## surface step IrO(acac)* → IrO* + acac* on the Ir(111) surface, acac: acetylacetonate
rev-vdW-DF2 results
remark: DFT didn't follow the whole path; the saddle is mainly another motion than the bond's breaking
stretched Ir-O bond length in the TS geometry (bond breaking): 2.07 Å
magnitude of the imaginary vibrational wavenumber at the saddle point, slab kept rigid: 140 cm^-1
total net Bader charge of the adsorbed species in the TS geometry: -0.30 e
change in forward activation energy on including zero-point energy: -0.06 eV

## gas-phase reaction GeMe3(NHEt) → GeMe3(NH2) + C2H4
CCSD(T)//PBE0-D3(BJ) results
remark: not checked against measurements
enthalpy of activation, ΔH‡, at T = 298 K for one step: 268.8 kJ mol⁻¹

## the gas-phase reaction [Lu(OMe)3]2 → 2 Lu(OMe)3
a collision-limit estimate on ωB97M(2)//PBE0-D3(BJ) results
remark: not checked against measurements
upper-limit estimate of log10(k_∞ / s⁻¹) at T = 200 °C: -10.2
upper-limit estimate of log10(k_∞ / s⁻¹) at T = 300 °C: -4.6
upper-limit estimate of log10(k_∞ / s⁻¹) at T = 400 °C: -0.7

## gaseous CoF(NH2), name: amidofluorocobalt
B2GP-PLYP-D3(BJ)//ωB97X-D3(BJ) results
remark: not checked against measurements; spin-contaminated
electron affinity at the fixed neutral geometry: 1.08 eV
EA (adiabatic): 1.19 eV
vertical electron detachment energy of the anion: 1.32 eV

## Ge_Si defect 3.8 Å beneath the Co/Si-terminated (110) surface of CoSi2
BEEF-vdW on rescaled rev-vdW-DF2 geometries results
remark: the same calculation in rev-vdW-DF2 missed its lab check on pure metals
substitutional energy of Ge at the Si site (μ_Ge and μ_Si from the pure solids): 0.74 eV

## orthorhombic antipolar ZrO2 (space group No. 61, Pbca) containing calcium on 3.12% of its cation sites and charge-balancing oxygen vacancies on 1.56% of its O sites, on a (001) polar-phase template at -3% epitaxial strain, in its own energetically favored orientation, one Zr31CaO63 quasirandom configuration
PBEsol results
remark: not checked against measurements
pseudocubic lattice parameter, shortest axis: 4.903 Å
median of the three pseudocubic lattice parameters: 5.101 Å
longest pseudocubic axis: 5.303 Å

## Mo [Im-3m], Mo vacancy at the 1/2⟨111⟩ edge dislocation, Burgers vector 1/2⟨111⟩, line along ⟨112⟩, glide plane (110), one defect per 7.7 Å of line
PBEsol results
remark: the same calculation in r2SCAN missed its lab check in other metals
binding energy to the dislocation (positive = attractive): 2.09 eV

## vacuum-separated Hf0.5Zr0.5O2 (011) slab containing 12 cation planes and constructed from the non-centrosymmetric orthorhombic structure (space group Pca2_1), c-axis polarization, plane-by-plane Hf/Zr alternation, 1 extra F⁻ on the + surface and as many F in place of O on the − surface per 37 Å² cell
r²SCAN+rVV10 results
remark: not checked against measurements
mean bond length of F bound to 1 cation (at the polarization's positive face): 1.91 Å
mean Bader charge of F bound to 1 cation (at the polarization's positive face): -0.69 e
average metal–oxygen bond distance for O bonded to 2 cations at the positively poled surface: 1.98 Å
⟨q_Bader⟩ of O_2c at the positive polar surface: -1.25 e
average metal–oxygen bond distance for O bonded to 3 cations at the positively poled surface: 2.10 Å
⟨q_Bader⟩ of O_3c at the positive polar surface: -1.29 e

## one K atom on free-standing monolayer 1H-NbS2 with one S vacancy in the upper face
RPBE on rev-vdW-DF2 geometries results
remark: the same calculation in r2SCAN+rVV10 missed its lab check
relative energy of the permeation transition state (reference: isolated atom): 3.22 eV
energy change from an adatom on the pristine sheet to the transition state for crossing the sheet: 6.39 eV

## 4H-SiC, pair made of H at an interstitial site and a Cl atom occupying a C lattice site, 4H polytype, charge -1, spin 1/2, on the hexagonal site of C, about C1 symmetry, nucleus: C with 4 Si at 1.84 to 1.89 Å, 1.84 Å from the atom with the most spin
HSE06 results
smallest-magnitude principal value of the ¹³C hyperfine tensor: 19.1 MHz
intermediate-magnitude principal value of the ¹³C hyperfine tensor: 19.3 MHz
principal ¹³C hyperfine coupling constant of largest magnitude: 27.4 MHz
core-polarization contribution to the ¹³C isotropic hyperfine coupling constant: -1.38 MHz

## hydroxylated α-cristobalite SiO2(101) (single silanols, 4.9 OH/nm²), O atom (in Cl3H2HfO2Y; bonded to 2 H and Y) of the adsorbed product of the step Y-O-H* + HfCl4 → Y-O-HfCl3* + HCl (earlier: YCp3 binds at O-H and loses Cp as CpH, then H2O replaces the grafted group's Cp with OH, releasing CpH (twice)), adsorbed at a surface density of 0.61 × 10¹⁴ per cm²
HSE06 ΔSCF on r²SCAN+rVV10 geometries results
remark: not checked against measurements; one OH had gained or lost an atom beforehand, which the equation doesn't show; the product may have lower forms
O 1s binding energy shift relative to O bonded to 2 H in gas-phase H2O: -0.01 eV

## amorphous Rh65Al35 (a-Rh65Al35), from a melt-quench simulation
PBEsol results
remark: a learned potential made the glass
minimum Al–Al nearest-neighbour separation: 2.58 Å
separation of the closest Al–Rh pair: 2.33 Å
minimum Rh–Rh nearest-neighbour separation: 2.45 Å